First-principles data

Calculations on c-Ge (Fd-3m) at a substitutional Se doping level of 6.8×10²⁰ cm⁻³ (atomic fraction 1.56%) (neutral dopants in a periodic supercell, undoped r2SCAN lattice parameters, without SOC, CBM taken at L) with HSE06 on r2SCAN geometries (remark: not checked against measurements; its carriers are neither clearly free nor bound) yield a Γ-valley energy relative to the conduction band minimum in the undoped host of -0.042 eV and a position of the conduction band's Δ minimum (k = 0.81 ΓX) with respect to E_c before doping of 0.322 eV.
With LAK on r2SCAN geometries, we obtain for P-4m2 GaAlAs₂ doped with 1.4×10²¹ cm⁻³ Te (6.25% of the As sites) (non-SOC calculation, ordered alloy host at its undoped r2SCAN lattice constants, periodic neutral impurity array) (remark: not checked against measurements) a Γ-valley energy relative to the conduction band minimum in the undoped host of 0.142 eV, an energy of the conduction valley at 0.94 along Γ→M above the CBM, undoped host of 0.247 eV and a doping-induced change in the energy of the conduction valley at 0.94 of the way along Γ→M relative to the CBM of -0.029 eV.
Calculations on GaAlAs₂:Si (P-4m2, [Si] = 3.4×10²⁰ cm⁻³, 3.12% of Al sites) (non-SOC calculation, ordered alloy host at its undoped r2SCAN lattice constants, periodic neutral impurity array) with LAK on r2SCAN geometries (remark: not checked against measurements) yield a Γ-valley energy relative to the conduction band minimum in the undoped host of 0.144 eV, a doping-induced change in the conduction valley offset E_Γ − E_c of -0.035 eV, an energy of the conduction valley at 0.94 along Γ→M above the CBM, undoped host of 0.248 eV and a doping-induced change in the energy of the conduction valley at 0.94 of the way along Γ→M relative to the CBM of 0.007 eV.